Computed values

Compound & Case & Theory & Remark & Metal/oxide valence band offset, EF − EV(oxide) [eV] \\
\hline
TiN(001)/a-Ta2O5/TiN(001) stack with 5.2 additional O atoms per nm² & IF2 & GGA-PBEsol & one small model of the interface; the same calculation in HSE06 failed its lab check on electron barriers & 1.81 \\
a-Al2O3 dielectric layer contacted on both sides by W(110) & IF1 & LAK & one small model of the interface; the same calculation in HSE06 failed its lab check on electron barriers & 3.28 \\
stack of monoclinic HfO2(001) between TaN(001) electrodes & IF2 & LAK & one small model of the interface; the same calculation in HSE06 failed its lab check on electron barriers & 4.32 \\
a stack of amorphous HfO2 between Ti3AlC(001) electrodes & interface 1 & LAK & one small model of the interface; the same calculation in HSE06 failed its lab check on electron barriers & 3.65 \\
stack of monoclinic HfO2(010) between TiN(001) electrodes with 3.7 more O per nm² & IF1 & r²SCAN & one small model of the interface; the same calculation in HSE06 failed its lab check on electron barriers & 2.87 \\
stack of monoclinic HfO2(010) between Mo(110) electrodes with 5.6 more O per nm² & IF1 & LAK & one small model of the interface; the same calculation in HSE06 failed its lab check on electron barriers & 3.34 \\
stack of monoclinic HfO2(010) between W(110) electrodes with 5.6 more O per nm² & IF2 & GGA-PBEsol & one small model of the interface; the same calculation in HSE06 failed its lab check on electron barriers & 2.76 \\
TiN(001)/a-ZrO2/TiN(001) stack with 5.2 additional O atoms per nm² & IF2 & GGA-PBEsol & one small model of the interface; the same calculation in HSE06 failed its lab check on electron barriers & 2.09 \\